DFT results

V/N co-substituted polar orthorhombic HfO2, V at 3.12% of the cation sublattice and N at 1.56% of the anion sublattice (zero stress, single Hf31VO63N SQS cell, homogeneous polarization switching with polar and spacer layers interchanged) was studied in HSE06 on r2SCAN+rVV10 geometries, where its calculated energy band gap (at the transition state) equals 4.06 eV.
An O atom (bonded to 4 In; 2.67 Å from the defect) at interstitial H (charge -1; as H on metal; nearest metals In at 1.9 Å, In at 2.0 Å, Ga at 2.8 Å, Ga at 3.2 Å and In at 3.4 Å) in indium gallium oxide (amorphous, 3 In per 1 Ga) was studied in r2SCAN meta-GGA (remark: such values missed their lab check; a learned potential made the glass; usually not the lowest form at this charge), where its electric quadrupole coupling constant C_Q of the O-17 nucleus equals 2.42 MHz and its quadrupole asymmetry parameter η equals 0.43.
Within transition-state theory on optB88-vdW//r2SCAN+rVV10, the reaction O-H* + Ru(EtCp)(NC4H4) → O-Ru(EtCp)* + pyrrole (Ru(EtCp)(NC4H4) = (ethylcyclopentadienyl)(pyrrolyl)ruthenium) at a full inhibitor layer of acetic acid (bound by AcOH + OH* → C2H3O2* + H2O; 0.7 per nm²) on methylated amorphous SiO2 as a model for SiOCH, with 2.8 Si–CH3 nm⁻² and 1.4 OH nm⁻² (1.45 nm² surface unit cell, gas-phase pressure of 10 Pa) (remark: not checked against measurements; one patch of a glass that a learned potential made; the slab may have a lower form; with estimated vibrations) is found to have an Arrhenius activation energy of the gaseous product's desorption step, 250 °C of 0.93 eV and a log10 k_des (k_des in s⁻¹) for the gaseous product at 250 °C of 8.5.
Within PBEsol ΔSCF on r2SCAN+rVV10 geometries, an O atom (bonded to C and Hf, and to Mo of the surface) of intact adsorbed Hf(OMe)4 on Mo(110), with half a layer of O in threefold hollows (2×1) (coverage 0.89 per nm²) (remark: not checked against measurements) is found to have a core-level O 1s binding-energy shift (relative to O bonded to C and Hf in gaseous Hf(OMe)4, after adding the adsorbate-free surface's work function) of -0.21 eV.
Within RPBE//rev-vdW-DF2, Cu(P(CH3)3)* → Cu* + P(CH3)3* over the Al-terminated θ-CuAl2 (001) surface (remark: this method puts whole depositions too far uphill; the surface itself rearranges) is found to have a ΔE_rxn (species adsorbed separately) of 0.70 eV.
the dissociation of adsorbed SiI2N(CH3)2 into adsorbed N(CH3)2 and SiI2 on Si-terminated C49 TiSi2(021) (lattice parameters a < c < b) was studied in r2SCAN+rVV10//rev-vdW-DF2 (remark: not checked against measurements; an adsorbate has partly split), where its ΔE_rxn (species adsorbed separately) equals -0.24 eV.
gaseous TaCl⁺ (quartet, cation of: tantalum monochloride) was studied in r2SCAN-D4//ωB97X-D3(BJ) (remark: the doublet is spin-contaminated, so the true gap may differ much), where its E_elec(S = 1/2) − E_elec(S = 3/2) equals 0.31 eV.
Within TASK, an O vacancy near the interface of SiO2 on Si(001) (model 2) (5.2 Å into the amorphous SiO2 from interface 1, at a site bonded to 2 Si) (remark: one site in one model; shallow levels aren't counted) is found to have an equilibrium charge state for any Fermi level position in the Si gap of 0.00 e.
Within PBEsol + Boltzmann transport with a constant mean free path, Ba3Cd2Sb4 (space group #12) (r²SCAN geometry, b < c < a setting) (remark: the same calculation in r2SCAN missed its lab check; without dispersion, so weakly bound layers or chains may lie too far apart; so anisotropic that a polycrystal's value can lie far from the mean) is found to have an apparent carrier concentration from the magnitude of the mean Hall coefficient at 295 K of 0.0976 ×10²² cm⁻³ and a Hall mobility μ_H at 295 K per nanometer of mean free path of 5.04 cm² V⁻¹ s⁻¹.
Within rev-vdW-DF2//r2SCAN+rVV10, the reaction Al* + F* + SiBr4(g) → AlBr* + SiFBr3(g) at a top Al atom (originally bonded to 5 F) on 5-fold site of α-AlF3(01-12) (1.92 nm² slab cell) (remark: not checked against measurements; a state may be metastable) is found to have an energy of reaction for ligand uptake of 0.54 eV.
Within r2SCAN+rVV10, the Rh2 cluster on a (0001)-oriented α-Al2O3 substrate fluorinated to a surface density of 15.3 bridging F/nm² (minimum-energy piled-up or vertical arrangement) is found to have a d_min(Rh-Rh) in the cluster of 2.20 Å, a nearest-neighbor distance to a surface F atom of 2.75 Å, a total Bader charge of the cluster of 0.05 e, a cluster-projected net spin moment, Hirshfeld scheme of 3.9 μB and an E_adh (vs. isolated cluster at its as-adsorbed geometry, positive if bound) of 0.38 eV.
An added O atom (bonded to 6 Ti at 2.12 to 2.25 Å; 1.1 Å into the electrode from the electrode's outer plane that the polarization points towards) at O on N's site (1.1 Å into the electrode from the electrode's outer plane that the polarization points towards) in a stack of o-Hf0.5Zr0.5O2 layer with TiN(111) contacts on both sides and a surplus of 5.6 O atoms per nm² was studied in PBEsol ΔSCF on r2SCAN geometries (remark: atoms' shifts narrowly missed their lab check; one small model of the interface; the oxide has a head-to-head domain wall; the shift's zero is unsure by a few tenths of an eV; includes this model's interface dipole), where its core-level O 1s binding-energy shift (relative to the mean line 3 to 5.5 Å from the metal in the orthorhombic Hf0.5Zr0.5O2 without the defect) equals 0.32 eV, its initial-state part of the O 1s shift (relative to the mean line 3 to 5.5 Å from the metal in the orthorhombic Hf0.5Zr0.5O2 without the defect) equals 0.95 eV and its final-state (screening) part of the O 1s shift (relative to the mean line 3 to 5.5 Å from the metal in the orthorhombic Hf0.5Zr0.5O2 without the defect) equals -0.63 eV.